First-principles data

compound & case & functional & remark & result \\
\hline
bare Rh(111) & band of the torsion of CH3 bonded to two Rh (one mode per cell) at the reacting site after the step AlMe3 → AlMe2* + Me*, 1.0 nm² cell & rev-vdW-DF2 & such values missed their lab check in r2SCAN+rVV10; the product may have lower forms & harmonic frequency ω 292 cm^-1 \\
fluorinated monoclinic HfO$_2$($\bar{1}$11) at a coverage of 18.3 F nm⁻² & recoil ejection of O from the surface, kicked atom O (3 O-Hf bonds to the surface, height 1.84 Å below the highest atom), launched at 50° to the outward surface normal, azimuth random among open directions, cell area 1.31 nm², 0 K & r2SCAN molecular dynamics & not checked against measurements & estimated outward kinetic energy E$_k$ retained by the oxygen atom after ejection by a recoil of 14.48 eV 0.82 eV; estimated outward kinetic energy E$_k$ retained by the oxygen atom after ejection by a recoil of 15.02 eV 1.34 eV; estimated outward kinetic energy E$_k$ retained by the oxygen atom after ejection by a recoil of 17.07 eV 3.06 eV; estimated outward kinetic energy E$_k$ retained by the oxygen atom after ejection by a recoil of 22.03 eV 6.49 eV \\